DFT results

Calculations on Ba2SrSb2 (P4/mbm) with r2SCAN+rVV10 yield a mean net atomic charge of Ba from Bader analysis of 1.21 e, a mean net atomic charge of Sr from Bader analysis of 1.30 e and a mean net atomic charge of Sb from Bader analysis of -1.86 e.
With r2SCAN+rVV10, we obtain for Ca2YHfSb4 (P2/m, monoclinic) a mean net atomic charge of Ca from Bader analysis of 1.41 e, a mean net atomic charge of Y from Bader analysis of 1.70 e, a mean net atomic charge of Hf from Bader analysis of 1.65 e and a mean net atomic charge of Sb from Bader analysis of -1.54 e.
Calculations on Ta3Ga (I-4, tetragonal) with r2SCAN yield a mean net atomic charge of Ta from Bader analysis of 0.43 e and a mean net atomic charge of Ga from Bader analysis of -1.30 e.
Calculations on Pt2AgIn (P4/mmm, tetragonal) with r2SCAN yield a mean net atomic charge of Pt from Bader analysis of -0.56 e, a mean net atomic charge of Ag from Bader analysis of 0.14 e and a mean net atomic charge of In from Bader analysis of 0.99 e.
Calculations on Ni2AlSi3 (C2221, orthorhombic) with r2SCAN yield a mean net atomic charge of Ni from Bader analysis of -1.27 e, a mean net atomic charge of Al from Bader analysis of 2.13 e and a mean net atomic charge of Si from Bader analysis of 0.14 e.
Calculations on Ba2In2Bi3 (C2/m, monoclinic) with r2SCAN+rVV10 yield a mean net atomic charge of Ba from Bader analysis of 1.28 e, a mean net atomic charge of In from Bader analysis of 0.17 e and a mean net atomic charge of Bi from Bader analysis of -0.96 e.
With r2SCAN, we obtain for La4Os6O19 (I23) a mean net atomic charge of La from Bader analysis of 2.24 e, a mean net atomic charge of Os from Bader analysis of 2.05 e and a mean net atomic charge of O from Bader analysis of -1.12 e.
With r2SCAN+U, we obtain for Cu5Mg4Te3O18 (C2/c, monoclinic) a mean net atomic charge of Cu from Bader analysis of 1.25 e, a mean net atomic charge of Mg from Bader analysis of 1.76 e, a mean net atomic charge of Te from Bader analysis of 3.43 e and a mean net atomic charge of O from Bader analysis of -1.31 e.
With r2SCAN+rVV10, we obtain for Rb2Sc2HfS6 (C2/m, monoclinic) a mean net atomic charge of Rb from Bader analysis of 0.82 e, a mean net atomic charge of Sc from Bader analysis of 1.88 e, a mean net atomic charge of Hf from Bader analysis of 2.28 e and a mean net atomic charge of S from Bader analysis of -1.28 e.
Calculations on Ca2MgSn8 (P4/mmm, tetragonal) with r2SCAN yield a mean net atomic charge of Ca from Bader analysis of 1.32 e, a mean net atomic charge of Mg from Bader analysis of 1.52 e and a mean net atomic charge of Sn from Bader analysis of -0.52 e.
Calculations on Y6PtIn2 (P-62m) with r2SCAN yield a mean net atomic charge of Y from Bader analysis of 1.30 e, a mean net atomic charge of Pt from Bader analysis of -3.20 e and a mean net atomic charge of In from Bader analysis of -2.30 e.
Calculations on KLiTlBr3 (P21/m, monoclinic) with r2SCAN+rVV10 yield a mean net atomic charge of K from Bader analysis of 0.85 e, a mean net atomic charge of Li from Bader analysis of 0.89 e, a mean net atomic charge of Tl from Bader analysis of 0.67 e and a mean net atomic charge of Br from Bader analysis of -0.80 e.